{"formula": "one additional F atom incorporated in an amorphous WN matrix", "case": "mean over cells, at the highest saddle of the easiest endless path", "xc": "r²SCAN", "remark": "a learned potential made the glass", "distance from F to the nearest host atom [Å]": 1.99, "coordination number of F": 4.3}
{"formula": "the reaction CH2CH* + O* → CH2C* + OH* on Ru(10-11)", "xc": "rev-vdW-DF2", "remark": "this method missed its lab check", "activation energy E_a (reference: reactants adsorbed separately) [eV]": 1.12}
{"formula": "Ni3Si (trinickel silicide)", "sg": "Pm-3m", "case": "migration of the H interstitial, in H2 at 1 bar, quantum tunnelling not included, treated as a dilute solid solution with no compound phases", "xc": "r2SCAN+rVV10 + harmonic transition-state theory on rescaled r2SCAN geometries and vibrations", "remark": "not checked against measurements; beyond the dilute limit, so only a formal value", "log10 P (permeability in atoms/m/s, T = 100 °C)": 2.8}
{"formula": "scandium and niobium co-doped tetragonal-phase HfO2 (P42/nmc), at 6.25% and 6.25% of cation sites, respectively", "case": "fully relaxed Hf28Sc2Nb2O64 supercell, one special quasi-random structure", "xc": "GGA-PBEsol", "remark": "not checked against measurements", "pseudocubic short-axis length [Å]": 5.046, "intermediate-length cell edge in the pseudocubic setting [Å]": 5.051, "length of the longest pseudocubic cell edge [Å]": 5.176}